Cl/Mo(100) at a coverage of 7.6 atoms/nm², recoil ejection of Cl from the surface, Cl knocked outward at 0° to the surface normal, no atom higher, 2 Cl-Mo bonds to the substrate, 0.79 nm² supercell at 0 K
functional: r2SCAN+rVV10 on r2SCAN geometries
remark: the same calculation in r2SCAN missed its lab check on differences between elements' cohesive energies
vertical dissociation energy for removing a neutral chlorine atom at fixed geometry: 4.61 eV

amorphous HfO2 slab, bare before 7.5 HBr per nm² were added, recoil ejection of HfBr3 from the surface, kick away from the surface along its normal, on HfBr3 as a whole, 2 Hf-Br and 1 Hf-O anchoring bonds, Hf 1.29 Å below the topmost atom, 1.19 nm² cell, 0 K
functional: r2SCAN+rVV10 on r2SCAN geometries
remark: not checked against measurements; a learned potential made the glass
frozen-geometry removal energy E_rem of neutral HfBr3: 7.32 eV

Si0.5Ge0.5(100) with Si-bonded OH and Ge-bonded H on each dimer, placed on alternate sides of the row, recoil ejection of Si(OH) from the surface, outward normal recoil direction for the entire Si(OH) unit, held by 2 Si-Si and 1 Si-Ge bonds to the surface, Si 2.18 Å below the uppermost atom, 1.22 nm² slab at 0 K
functional: r2SCAN+rVV10 on r2SCAN geometries
remark: not checked against measurements
frozen-geometry removal energy E_rem of neutral Si(OH): 6.32 eV

(2×1)-reconstructed Si(100) surface with one H per dimer atom, of which 0.8 per nm² are then replaced with Br, recoil ejection of SiBr from the surface, COM kick to SiBr along the outward normal, 3 Si-Si bonds to slab, group's Si at depth 2.08 Å from topmost atom, A_cell = 1.18 nm², T = 0 K
functional: DFT (r2SCAN)
remark: this method missed its lab check on differences between elements' cohesive energies
frozen-geometry removal energy E_rem of neutral SiBr: 6.41 eV

reconstructed OH-terminated amorphous InGaZnO4 after substitution of OH by Cl at an areal density of 3.4 nm⁻², recoil ejection of InCl from the surface, outward momentum normal to the surface imparted to the entire InCl moiety, attached via 4 In–O bonds with its In lying 1.89 Å beneath the topmost atom, 1.16 nm² simulation cell, 0 K
functional: DFT (r2SCAN)
remark: not checked against measurements; a learned potential made the glass
frozen-geometry removal energy E_rem of neutral InCl: 8.07 eV

bare p(2×2) buckled-dimer (100) surface of germanium modified by adding 1.6 HCl per square nanometer, recoil ejection of H from the surface, H bonded to 1 surface Ge atom and 0.51 Å lower than the highest atom, initial velocity along the outward normal, 1.28 nm² supercell, T = 0 K
functional: DFT (r2SCAN)
remark: this method missed its lab check on differences between elements' cohesive energies
vertical dissociation energy for removing a neutral hydrogen atom at fixed geometry: 3.15 eV

rearranged form of amorphous Si3N4 with NH2 and NH, then modified (added HCl: 3.4 per nm²), recoil ejection of SiCl(NH2) from the surface, kick along the outward normal to the group SiCl(NH2) as a whole, which has 2 Si-N bonds to the surface and whose Si lies 1.89 Å below the highest atom, 1.16 nm² cell at 0 K
functional: HSE06 on r2SCAN geometries
remark: not checked against measurements; a learned potential made the glass
frozen-geometry removal energy E_rem of neutral SiCl(NH2): 8.03 eV

bare bixbyite Y2O3(111), recoil ejection of O from the surface, 1.94 nm² slab at 0 K, O launched along the outward normal from 1.36 Å below the top atom, 4 bonds to substrate Y
functional: r2SCAN+rVV10 on r2SCAN geometries
remark: not checked against measurements
vertical dissociation energy for removing a neutral oxygen atom at fixed geometry: 9.58 eV

bare (110)-oriented In0.5Ga0.5As surface, recoil ejection of Ga from the surface, Ga recoil at polar 50° from the outward normal, random open azimuth, Ga 0.84 Å below the topmost atom with 3 bonds to surface As atoms, 1.46 nm² slab cell, 0 K
functional: r2SCAN+rVV10 on r2SCAN geometries
remark: not checked against measurements
vertical dissociation energy for removing a neutral gallium atom at fixed geometry: 6.04 eV

H/Al(111) at a coverage of 14.5 atoms/nm², recoil ejection of AlH from the surface, outward momentum normal to the surface imparted to the entire AlH moiety, attached via 3 Al–H bonds with its Al lying 1.58 Å beneath the topmost atom, 0.83 nm² simulation cell, 0 K
functional: RPBE on r2SCAN geometries
remark: the same calculation in r2SCAN missed its lab check on differences between elements' cohesive energies
frozen-geometry removal energy E_rem of neutral AlH: 4.22 eV

α-quartz SiO2(0001) with 9.7 geminal silanols per nm² after addition of 4.2 HCl per nm², recoil ejection of H2O from the surface, surface-normal impulse toward the vacuum on all of H2O, linked to the slab by 1 O–Si bond, its O located 3.30 Å below the uppermost atom, 1.44 nm² cell at 0 K
functional: PBEsol on r2SCAN geometries
remark: not checked against measurements
frozen-geometry removal energy E_rem of neutral H2O: 4.38 eV

AlN(0001), with NH2 on three in four of the top Al atoms and NH3 on the rest, recoil ejection of NH2 from the surface, kick along the outward normal to the group NH2 as a whole, which has 1 N-Al bond to the surface and whose N lies 0.57 Å below the highest atom, 1.00 nm² cell at 0 K
functional: DFT (r2SCAN)
remark: not checked against measurements
frozen-geometry removal energy E_rem of neutral NH2: 4.54 eV

N/Cu(111) at a coverage of 18.2 atoms/nm², recoil ejection of N from the surface, N knocked outward at 0° to the surface normal, no atom higher, 4 N-Cu bonds to the substrate, 0.66 nm² supercell at 0 K
functional: PBEsol on r2SCAN geometries
remark: the same calculation in r2SCAN missed its lab check on differences between elements' cohesive energies
vertical dissociation energy for removing a neutral nitrogen atom at fixed geometry: 6.38 eV

initially bare MgO(100) surface with O replaced by 2 F (11.4 per nm²), recoil ejection of MgF from the surface, MgF kicked as a unit along the outward surface normal, shared ligands included, bound by 4 Mg-F and 1 F-Mg bonds, Mg 0.45 Å below the topmost atom, 1.41 nm² supercell, T = 0 K
functional: DFT (r2SCAN)
remark: not checked against measurements
frozen-geometry removal energy E_rem of neutral MgF: 10.69 eV